DFT results

CuMgNaSe₂ [P2/c, #13] was studied in DFT (PBEsol), where its one-third of the trace of the high-frequency dielectric tensor equals 5.622 and its zero-frequency electronic refractive index (directional average) equals 2.371.

Within MGGAC, CuHfSi₂ [P4/nmm, #129] (+2.4% biaxial (001) strain at constant perpendicular cell length) is found to have an electronic density of states near the Fermi level (within about 0.2 eV) of 0.395 states/eV per atom.

Al₂CuPt [Cmmm, #65] was studied in r2SCAN+SOC, where its electronic density of states near the Fermi level (within about 0.2 eV) equals 0.241 states/eV per atom.

Al₂Fe₇ [P-3m1, #164] (+1.2% isotropic strain within the (0001) plane) was studied in r2SCAN meta-GGA, where its lowest Γ-point phonon frequency excluding acoustic modes (imaginary reported as negative) equals 109.6 cm^-1.

Within PET-MAD-S 1.6 (machine-learned potential), As₂In₄PSb [Pmm2, #25] is found to have a lowest Γ-point phonon frequency excluding acoustic modes (imaginary reported as negative) of 45.43 cm^-1, a κl,avg (300 K) of 12.43 W/mK and an average lattice thermal conductivity of the isotopically pure crystal at room temperature of 12.46 W/mK.

Within r2SCAN meta-GGA, I₂Sn₃Te₂ [C2/m, #12] is found to have a highest Γ-point phonon frequency of the simulation cell of 136.7 cm^-1.

Within r2SCAN meta-GGA, HfLaP₂ [R-3m, #166] is found to have an E_f of -1.61 eV per atom.

Within r2SCAN meta-GGA, BaBi₂Mg₂O₈ [R-3, #148] (remark: doubtful) is found to have a directional harmonic mean hole mass ⟨1/mh*⟩⁻¹ of 1.337 m₀.

InGaSn2 [P4/mmm] was studied in r2SCAN meta-GGA, where its V/N equals 24.9 Å³ per atom.

Ga₂In₂SSe₂Te [Pm, #6] was studied in DFT-LDA, where its calculated bandgap equals 0.41 eV.

O₈SnSr₂Ti₂ [C2/m, #12] was studied in HSE06 hybrid DFT, where its density equals 4.769 g/cm3, its mean nearest-neighbor separation equals 2.026 Å, its unit cell dimension a equals 11.80 Å, its unit-cell edge length b equals 6.153 Å, its length of lattice vector c equals 5.308 Å and its lattice parameter β (conventional cell) equals 110.7 deg.

Within BEEF-vdW, Al5P3Sb2 [I-4m2] is found to have a calculated lowest direct band-gap energy E_dir of 0.935 eV.

CGe₄Si₃ [Pm, #6] was studied in SCAN, where its electronic density of states near the Fermi level (within about 0.2 eV) equals 0.104 states/eV per atom.

Within r2SCAN meta-GGA, Al₃GaN₂P₂ [Pm, #6] ([001] axis strained uniaxially by +3%) is found to have a calculated bandgap of 0.91 eV.

NaO [C2/m, #12] was studied in DFT (PBEsol), where its highest Γ-point phonon frequency of the simulation cell equals 849.9 cm^-1.

Within DFT (PBEsol), C₄Mo₃Zr [I4/mmm, #139] is found to have a calculated bandgap of 0.00 eV.

Au2Al2STeSe2 [C2] was studied in DFT (PBEsol) (remark: without LO-TO splitting), where its top zone-centre optical mode equals 390 cm^-1.

Within DFT (PBEsol), NiTa [Cmcm, #63] (remark: without LO-TO splitting) is found to have a top zone-centre optical mode of 293 cm^-1.

CdNi2Ga [P4/mmm] was studied in DFT (PBEsol), where its V/N equals 13.1 Å³ per atom.

CsRbTlInTe2 [Pm] was studied in DFT (PBEsol), where its bulk modulus equals 14 GPa.

CaP₂RhRu [I-4m2, #119] was studied in r2SCAN meta-GGA, where its electronic density of states near the Fermi level (within about 0.2 eV) equals 0.357 states/eV per atom, its unscreened plasma energy averaged over polarisation directions equals 3.896 eV, its in-plane Drude plasma frequency equals 3.628 eV, its intraband plasma energy for polarisation parallel to the c axis equals 4.382 eV, its mean ρ0 × λ over crystal directions equals 17.85 10⁻¹⁶ Ω m² and its ab-plane ρ × λ equals 19.36 10⁻¹⁶ Ω m².

body-centered cubic Mo (-0.8% isotropic strain within the (111) plane) was studied in HSE06 hybrid DFT, where its calculated bandgap equals 0.00 eV. When unstrained Mo (Im-3m) is measured, the band gap is 0 eV (a metal, no gap).

Within PET-OMAD-S+D3(BJ) (machine-learned potential), CsLiNaSb [R3m, #160] is found to have a V/N of 33.7 Å³ per atom.

Ba₃O₇Sn₂ [Cmmm, #65] (+1% isotropic strain within the (001) plane) was studied in DFT (PBEsol) (remark: without LO-TO splitting), where its top zone-centre optical mode equals 684 cm^-1.